Relaxed structures from a DFT study of Ga on B's site at the perfect screw dislocation in BN (F-43m)

They can include metastable forms and reference structures, such as a clean host or a free molecule. Learned potentials proposed many of the starting structures, and made any amorphous part.

The defect in the dipole's cell (B287GaN288, charge +2, net moment 2 μB), relaxed in r2SCAN:
576
Lattice="13.5706 -12.5353 1.2763 13.1723 12.5353 -1.2763 0 0 10.2107" pbc="T T T"
N 7.884 5.99 -0.601
B 9.376 6.495 -0.477
N 9.376 8.046 -0.455
N 10.878 3.886 -0.35
N 16.781 6.031 -0.355
B 18.259 6.557 -0.43
N 15.312 3.933 -0.269
B 12.354 4.422 -0.308
B 16.778 4.473 -0.322
N 12.346 5.983 -0.334
B 13.82 6.521 -0.309
N 13.815 8.084 -0.285
B 10.857 8.568 -0.338
B 15.285 8.622 -0.28
N 10.854 10.122 -0.251
N 13.868 1.825 -0.151
B 15.318 2.37 -0.185
N 15.269 10.19 -0.203
B 12.313 10.672 -0.172
N 12.472 -0.287 0.032
N 16.854 -0.24 0.036
B 9.519 0.208 0.007
B 25.107 0.219 0.01
B 2.743 0.288 0.019
B 13.913 0.258 -0.014
B 16.914 -1.813 0.2
N 8.155 -0.385 0.245
B 7.033 0.401 0.243
N 2.712 1.854 0.163
B 4.156 2.404 0.249
N 11.045 -2.394 0.253
N 4.161 3.954 0.339
N 9.574 -4.474 0.455
B 19.945 -3.911 0.517
N 19.943 -2.343 0.473
B 8.078 -1.872 0.484
N 7.132 1.861 0.515
B 22.039 2.323 0.477
N 22.012 3.894 0.504
B 5.636 4.477 0.459
B 7.131 6.529 0.607
B 6.571 -3.899 0.764
N 6.573 -2.332 0.809
B 21.45 -1.879 0.792
N 20.492 1.857 0.773
B 8.653 2.336 0.799
N 8.64 3.89 0.768
B 19.002 4.481 0.822
N 10.122 5.968 0.846
N 19.008 6.032 0.799
N 5.087 -4.416 0.863
N 17.523 3.955 0.942
B 10.13 4.411 0.868
B 11.603 6.496 0.922
B 16.037 6.546 0.943
N 11.6 8.054 0.948
N 21.527 -0.389 1.037
B 20.4 0.398 1.041
B 17.507 2.401 1.036
N 13.1 3.907 1.001
B 14.568 4.447 0.996
N 14.564 6.009 0.967
N 16.033 8.11 0.964
B 13.071 8.594 1.002
B 3.553 -1.806 1.079
N 11.659 1.8 1.083
N 16.065 1.852 1.118
B 13.118 2.343 1.083
N 13.06 10.159 1.08
B 14.516 10.704 1.116
N 25.857 -0.295 1.243
N 3.503 -0.232 1.247
N 10.288 -0.315 1.344
N 14.665 -0.261 1.306
N 19.069 -0.21 1.316
B 11.722 0.231 1.267
B 22.896 0.196 1.272
B 0.557 0.255 1.288
B 4.916 0.332 1.332
B 16.1 0.286 1.261
B 14.706 -1.83 1.436
N 11.893 -10.739 1.479
B 13.337 -10.194 1.472
B 13.267 -3.936 1.55
N 13.25 -2.371 1.471
B 10.301 -1.878 1.526
N 4.908 1.882 1.522
N 13.307 -8.627 1.55
B 14.773 -8.087 1.557
N 14.766 -6.525 1.586
B 11.802 -6.032 1.63
B 16.238 -5.99 1.612
N 11.796 -4.471 1.604
N 16.232 -4.427 1.59
B 17.707 -3.901 1.634
N 17.689 -2.328 1.556
B 19.154 -1.803 1.591
N 22.8 1.781 1.612
B 10.329 -8.12 1.682
N 10.32 -6.559 1.705
N 8.834 -2.414 1.702
B 6.358 2.416 1.706
N 19.213 -6.511 1.76
B 8.826 -3.952 1.775
N 6.389 3.943 1.786
N 20.703 -4.45 1.876
B 21.256 4.44 1.87
B 7.325 -5.989 1.951
N 7.326 -4.435 1.96
N 19.757 3.944 2.048
B 7.885 4.437 1.956
N 7.885 5.99 1.951
B 22.201 -3.964 2.054
N 22.209 -2.425 2.125
B 19.727 2.414 2.127
B 9.377 6.495 2.076
B 18.261 6.555 2.121
N 9.377 8.045 2.097
B 4.335 -3.897 2.199
B 5.785 -1.796 2.242
N 9.428 1.778 2.233
N 10.877 3.886 2.203
B 12.354 4.422 2.245
B 16.781 4.473 2.228
N 12.346 5.983 2.22
N 16.782 6.031 2.198
B 13.82 6.521 2.244
B 10.857 8.569 2.211
N 4.321 -2.324 2.276
B 23.68 -1.892 2.298
N 18.271 1.879 2.312
B 10.899 2.321 2.284
N 15.313 3.933 2.284
N 13.815 8.084 2.268
B 15.284 8.622 2.273
N 10.854 10.126 2.293
N 13.869 1.825 2.402
B 15.321 2.37 2.367
N 15.269 10.19 2.351
B 12.315 10.673 2.377
N 1.309 -0.262 2.523
N 23.671 -0.324 2.479
N 5.703 -0.203 2.521
B 13.914 0.258 2.54
B 18.283 0.33 2.502
N 12.472 -0.287 2.585
N 16.868 -0.234 2.585
B 9.519 0.207 2.559
B 25.108 0.224 2.555
B 2.746 0.288 2.571
N 14.089 -10.711 2.704
B 15.537 -10.164 2.74
B 12.504 -1.855 2.724
N 2.716 1.854 2.715
B 11.111 -10.214 2.819
N 15.521 -8.601 2.823
N 14.013 -4.448 2.837
B 15.482 -3.913 2.833
N 11.045 -2.397 2.805
N 15.464 -2.345 2.756
B 16.921 -1.808 2.752
N 8.155 -0.385 2.798
B 7.033 0.401 2.796
B 4.158 2.404 2.801
N 11.083 -8.647 2.899
B 12.559 -8.111 2.857
B 16.986 -8.062 2.879
N 12.547 -6.548 2.884
N 16.985 -6.505 2.91
B 14.021 -6.012 2.861
B 11.052 -3.957 2.891
N 4.162 3.955 2.892
B 9.574 -6.035 3.028
B 18.463 -5.983 2.988
N 9.573 -4.483 3.007
N 18.461 -4.421 2.969
N 19.947 -2.341 3.024
B 8.078 -1.873 3.037
B 22.04 2.332 2.994
B 5.636 4.477 3.011
B 19.946 -3.91 3.069
N 7.132 1.861 3.068
N 22.015 3.892 3.054
N 8.081 -6.539 3.155
B 7.131 6.529 3.159
B 6.573 -3.902 3.315
B 21.453 -1.883 3.341
N 20.505 1.856 3.318
N 8.64 3.891 3.32
N 19.011 6.026 3.349
N 5.087 -4.418 3.416
N 6.573 -2.333 3.362
B 8.653 2.336 3.351
B 10.13 4.412 3.421
B 19.006 4.476 3.374
N 10.121 5.969 3.399
N 17.528 3.954 3.493
B 14.568 4.448 3.548
N 14.563 6.01 3.52
B 11.603 6.498 3.474
B 16.036 6.546 3.495
N 11.598 8.058 3.5
N 16.033 8.11 3.517
B 3.553 -1.806 3.632
N 21.533 -0.392 3.573
B 20.408 0.397 3.589
N 11.658 1.8 3.634
B 13.117 2.343 3.635
B 17.523 2.403 3.583
N 13.099 3.907 3.553
B 13.07 8.596 3.555
N 13.057 10.161 3.633
N 16.074 1.853 3.666
B 14.514 10.705 3.669
N 25.861 -0.293 3.787
N 3.502 -0.232 3.8
B 11.721 0.23 3.818
B 22.905 0.192 3.799
B 0.56 0.256 3.837
B 16.108 0.288 3.811
N 10.288 -0.316 3.896
N 14.669 -0.26 3.857
N 19.078 -0.207 3.869
B 4.916 0.332 3.885
N 11.877 -10.738 4.014
B 13.337 -10.192 4.016
N 13.251 -2.37 4.023
B 14.708 -1.829 3.988
N 13.309 -8.627 4.101
B 14.775 -8.086 4.109
N 14.767 -6.524 4.138
N 16.233 -4.426 4.143
B 13.267 -3.935 4.102
N 17.692 -2.326 4.108
B 10.301 -1.88 4.078
B 19.158 -1.802 4.144
N 22.817 1.775 4.101
N 4.908 1.882 4.076
B 10.334 -8.121 4.231
B 11.803 -6.033 4.182
B 16.239 -5.989 4.164
N 11.796 -4.472 4.156
B 17.708 -3.9 4.186
N 10.322 -6.562 4.257
N 19.213 -6.51 4.312
B 8.827 -3.957 4.325
N 8.834 -2.417 4.253
B 6.358 2.416 4.259
N 6.389 3.944 4.339
N 20.703 -4.45 4.428
B 21.26 4.437 4.424
B 7.329 -6.004 4.498
N 7.329 -4.444 4.507
B 7.885 4.438 4.508
N 7.885 5.99 4.504
B 22.201 -3.965 4.606
N 19.761 3.941 4.604
B 9.376 6.496 4.629
B 4.335 -3.898 4.75
N 22.21 -2.427 4.675
B 19.733 2.414 4.687
N 16.781 6.031 4.748
B 18.26 6.554 4.671
N 9.375 8.047 4.651
N 4.32 -2.324 4.829
B 23.684 -1.897 4.842
B 5.784 -1.796 4.794
N 9.428 1.778 4.786
B 10.899 2.322 4.837
N 10.877 3.887 4.755
N 15.312 3.933 4.834
B 12.353 4.422 4.797
B 16.779 4.474 4.778
N 12.346 5.984 4.772
B 13.82 6.522 4.796
N 13.814 8.085 4.82
B 10.855 8.573 4.766
B 15.284 8.622 4.826
N 10.85 10.131 4.85
N 18.275 1.88 4.865
B 15.318 2.37 4.915
N 15.268 10.19 4.903
B 12.31 10.675 4.932
N 23.684 -0.343 5.007
N 13.868 1.826 4.951
N 1.306 -0.261 5.076
N 12.472 -0.288 5.136
N 5.703 -0.202 5.074
N 16.87 -0.233 5.137
B 9.519 0.207 5.111
B 25.119 0.219 5.096
B 2.744 0.288 5.125
B 13.913 0.258 5.09
B 18.287 0.33 5.054
N 14.093 -10.71 5.248
B 11.127 -10.215 5.348
B 15.539 -10.164 5.289
N 15.465 -2.345 5.308
B 12.504 -1.855 5.275
B 16.922 -1.808 5.305
N 8.155 -0.386 5.348
B 7.033 0.4 5.349
N 2.713 1.854 5.269
N 11.088 -8.649 5.446
N 15.522 -8.601 5.375
B 12.562 -8.111 5.409
B 16.986 -8.062 5.432
N 12.548 -6.548 5.436
B 14.022 -6.011 5.414
N 14.013 -4.448 5.39
B 11.052 -3.957 5.443
B 15.483 -3.912 5.385
N 11.045 -2.397 5.357
B 4.156 2.404 5.354
N 4.161 3.954 5.445
N 16.985 -6.505 5.463
B 18.463 -5.983 5.54
N 18.461 -4.421 5.522
B 22.087 2.312 5.475
B 9.575 -6.036 5.579
N 9.573 -4.483 5.558
B 19.946 -3.91 5.622
N 19.947 -2.341 5.577
B 8.078 -1.873 5.587
N 7.131 1.861 5.621
N 22.029 3.883 5.603
B 5.636 4.477 5.564
N 8.083 -6.542 5.705
B 7.131 6.529 5.712
B 6.571 -3.9 5.864
N 6.573 -2.333 5.911
B 21.453 -1.884 5.891
N 20.517 1.846 5.881
B 8.652 2.336 5.904
N 8.64 3.891 5.873
B 19 4.478 5.927
N 19.008 6.029 5.899
N 5.087 -4.418 5.967
N 17.522 3.955 6.042
B 10.13 4.412 5.974
N 10.121 5.97 5.952
B 11.602 6.499 6.027
B 16.036 6.546 6.047
N 21.539 -0.397 6.106
B 20.413 0.387 6.144
B 17.5 2.403 6.127
N 13.1 3.907 6.105
B 14.567 4.448 6.099
N 14.564 6.01 6.072
N 11.598 8.058 6.053
N 16.033 8.11 6.069
B 13.069 8.597 6.107
B 3.552 -1.806 6.184
N 11.659 1.8 6.187
N 16.06 1.853 6.211
B 13.117 2.343 6.186
N 13.056 10.162 6.186
B 14.513 10.705 6.222
N 25.854 -0.293 6.343
B 22.936 0.16 6.306
N 10.288 -0.315 6.448
N 14.665 -0.261 6.407
N 3.501 -0.232 6.353
N 19.077 -0.209 6.428
B 11.722 0.231 6.37
B 0.553 0.256 6.393
B 4.915 0.332 6.438
B 16.101 0.286 6.359
N 11.908 -10.739 6.541
B 14.706 -1.83 6.539
N 22.936 1.689 6.488
B 13.348 -10.193 6.558
N 13.251 -2.37 6.575
B 10.301 -1.878 6.63
N 4.906 1.882 6.628
N 13.31 -8.626 6.652
B 14.775 -8.086 6.662
N 14.767 -6.524 6.69
B 11.804 -6.032 6.735
B 16.239 -5.989 6.716
N 11.796 -4.471 6.708
N 16.233 -4.426 6.695
B 13.267 -3.935 6.654
B 17.707 -3.901 6.739
N 17.691 -2.328 6.661
B 19.157 -1.805 6.699
B 10.338 -8.121 6.783
N 10.322 -6.561 6.809
N 8.834 -2.415 6.804
B 6.358 2.416 6.812
N 19.213 -6.511 6.865
B 8.827 -3.952 6.875
N 6.388 3.943 6.891
B 7.322 -5.985 7.043
N 20.702 -4.449 6.981
B 21.242 4.502 6.985
N 7.326 -4.435 7.054
B 7.885 4.438 7.061
N 7.884 5.99 7.057
B 22.199 -3.961 7.161
N 22.205 -2.42 7.232
N 19.746 3.945 7.162
B 9.376 6.496 7.182
B 18.26 6.556 7.225
N 9.375 8.048 7.203
B 4.335 -3.898 7.302
B 5.784 -1.796 7.346
N 9.428 1.778 7.339
B 19.653 2.411 7.261
N 10.878 3.887 7.308
B 12.354 4.422 7.35
B 16.778 4.473 7.333
N 12.346 5.984 7.324
N 16.781 6.03 7.302
B 13.82 6.521 7.349
B 10.855 8.572 7.318
N 4.32 -2.324 7.381
B 23.676 -1.887 7.409
N 18.224 1.878 7.4
B 10.899 2.322 7.389
N 15.312 3.933 7.387
N 13.814 8.085 7.373
B 15.284 8.622 7.378
N 10.85 10.128 7.404
N 13.868 1.825 7.504
B 15.317 2.37 7.468
N 15.268 10.19 7.456
B 12.309 10.675 7.485
N 1.304 -0.261 7.63
N 23.664 -0.328 7.583
N 5.702 -0.203 7.627
B 13.913 0.258 7.643
B 18.263 0.322 7.602
N 12.472 -0.287 7.689
N 16.857 -0.239 7.687
B 9.519 0.208 7.664
B 25.099 0.222 7.663
B 2.742 0.288 7.678
N 14.084 -10.711 7.805
B 15.533 -10.164 7.845
B 12.504 -1.853 7.828
N 2.711 1.854 7.822
B 11.164 -10.233 7.866
N 15.519 -8.602 7.928
N 14.012 -4.448 7.942
B 15.481 -3.914 7.938
N 11.045 -2.394 7.909
N 15.461 -2.347 7.86
B 16.915 -1.813 7.856
N 8.155 -0.385 7.901
B 7.033 0.4 7.901
B 4.155 2.404 7.907
N 11.082 -8.651 7.999
B 12.558 -8.111 7.964
B 16.984 -8.062 7.985
N 12.548 -6.547 7.989
N 16.984 -6.506 8.016
B 14.021 -6.012 7.966
B 11.054 -3.951 7.995
Ga 22.001 2.29 7.957
N 4.16 3.954 7.998
B 9.578 -6.02 8.129
B 18.462 -5.984 8.093
N 9.575 -4.474 8.109
N 18.459 -4.423 8.074
N 19.941 -2.341 8.13
B 8.078 -1.872 8.14
B 5.635 4.477 8.117
N 8.07 -6.504 8.244
B 19.945 -3.91 8.175
N 7.131 1.861 8.174
N 22.002 4.094 8.186
B 7.13 6.529 8.265
B 6.571 -3.9 8.418
B 21.445 -1.872 8.447
N 8.64 3.891 8.426
N 5.087 -4.417 8.519
N 6.573 -2.333 8.465
N 20.295 1.812 8.499
B 8.653 2.336 8.457
B 10.13 4.412 8.526
B 18.996 4.483 8.488
N 10.121 5.969 8.504
N 19.007 6.033 8.455
N 17.52 3.954 8.6
N 14.564 6.009 8.625
B 11.603 6.498 8.579
B 16.037 6.546 8.601
N 11.599 8.057 8.606
N 16.033 8.11 8.622
B 3.552 -1.806 8.737
N 21.507 -0.373 8.686
B 20.34 0.362 8.729
N 11.659 1.8 8.74
B 13.117 2.343 8.74
B 17.499 2.401 8.693
N 13.1 3.907 8.659
B 14.568 4.447 8.653
B 13.07 8.595 8.66
N 13.057 10.161 8.739
N 16.062 1.851 8.771
B 14.514 10.705 8.775
N 25.852 -0.293 8.9
N 3.501 -0.232 8.905
B 11.722 0.231 8.924
B 0.551 0.256 8.946
B 16.099 0.285 8.916
N 10.288 -0.315 9.001
N 14.665 -0.261 8.961
N 19.034 -0.246 8.99
B 22.9 0.187 8.962
B 4.915 0.332 8.99
N 11.869 -10.744 9.115
B 13.327 -10.195 9.125
N 13.251 -2.368 9.128
B 14.706 -1.829 9.093
N 13.303 -8.629 9.208
B 14.772 -8.088 9.215
N 14.765 -6.526 9.244
N 16.229 -4.43 9.248
B 13.268 -3.932 9.207
N 17.68 -2.339 9.215
B 10.302 -1.877 9.183
N 4.906 1.882 9.181
B 11.809 -6.018 9.287
B 16.236 -5.992 9.269
N 11.801 -4.463 9.261
B 17.702 -3.905 9.291
B 19.139 -1.815 9.252
B 10.333 -8.073 9.351
N 10.339 -6.529 9.361
N 19.212 -6.511 9.418
B 8.827 -3.951 9.431
N 8.834 -2.414 9.358
N 22.876 1.714 9.388
B 6.358 2.416 9.364
N 6.388 3.943 9.444
N 20.701 -4.449 9.534
B 21.253 4.48 9.539
B 7.321 -5.984 9.611
N 7.327 -4.434 9.613
B 7.885 4.437 9.614
B 22.198 -3.961 9.713
N 19.747 3.952 9.713
N 22.205 -2.42 9.784
B 19.681 2.409 9.802
B 4.335 -3.897 9.856
N 4.321 -2.324 9.934
B 5.784 -1.796 9.9
N 9.428 1.778 9.892
B 10.899 2.322 9.942
B 23.682 -1.899 9.965
N 18.239 1.876 9.985
N 23.675 -0.354 10.153
N 1.305 -0.261 10.182
N 5.703 -0.203 10.179
B 18.263 0.32 10.17
N 14.081 -10.711 10.36
B 15.532 -10.165 10.397
N 15.46 -2.348 10.414
B 12.504 -1.853 10.382
B 11.115 -10.225 10.504
N 15.519 -8.602 10.481
B 12.556 -8.111 10.517
B 16.984 -8.063 10.538
N 12.548 -6.547 10.543
B 14.021 -6.012 10.52
N 14.012 -4.449 10.496
B 11.054 -3.951 10.549
B 15.48 -3.915 10.491
N 11.077 -8.644 10.56
N 16.984 -6.507 10.569
B 18.462 -5.984 10.646
N 18.459 -4.423 10.627
B 9.575 -6.018 10.691
N 8.071 -6.508 10.83
